Compound  Symmetry  System  Theory  Ni site moment, m(Ni) [μ_B]
IrSi  Pnma, orthorhombic  substitutional nickel impurity at the silicon site  PBEsol on r2SCAN geometries  0